SnGe2Sb6Te12, sheet | GGA-PBE (remark: doubtful: the cell and its end members may not have kept one structure) | ΔE_mix vs. isostructural 2D GeSb2Te4 and 2D SnSb2Te4 2.742 meV atom⁻¹
Sn2GeSb6Te12, 2D sheet | PET-OMat-S (machine-learned potential) (remark: doubtful: the cell and its end members may not have kept one structure) | ΔE_mix vs. isostructural 2D GeSb2Te4 and 2D SnSb2Te4 1.119 meV atom⁻¹